compound	system	functional	remark	orders of magnitude in uptake-rate ratio, oxidized Cu over SiO2, at 250 °C
Cu2O(100) (native Cu oxide model, 5.6 bridging OH/nm²) vs. a-SiO2 (4.1 OH/nm²)	initial uptake of MoCl5 after the inhibitor (dimethylamino)trimethylsilane (100 Pa; a full layer wherever it stays), p_precursor = 10 Pa	transition-state theory on r2SCAN+rVV10 (no better than guessing on published processes)	this method missed its lab check on sticking probabilities; first steps on ideal surfaces, not a film's selectivity; one patch of a glass that a learned potential made; the slab has a lower form; this approach missed its lab check on selectivity; uptake on oxidised Cu is rough	2.3